Simulation summary

Rb₂Sr(SeO₄)₂ (space group R-3m) / r2SCAN / volume 16.2 Å³ per atom